{"formula": "Ga1 La3 O6", "sg": "Cmc2_1, orthorhombic", "case": "under 12 GPa pressure", "xc": "DFT-HSE06", "calculated band gap [eV]": 5.76}